First-principles data

compound  system  theory  remark  core-level Hf 4f7/2 binding energy (from the vacuum level of the adsorbate-free surface, calibrated to one measured line) [eV]
hydroxylated monoclinic HfO2 (-111) facet with 2.3 terminal OH and 2.3 μ-OH groups per nm²  surface Hf atom (bonded to 7 O; 1.6 Å below the adsorbate-free surface's top heavy atom) beside intact adsorbed acetone, coverage 0.76 × 10¹⁴ cm⁻²  HSE06 ΔSCF on r2SCAN+rVV10 geometries  its lab check passed, but had no case like this; its calibration, in a metal, may not carry over; a bond of the surface opens; less sure for a transition metal in a compound  21.61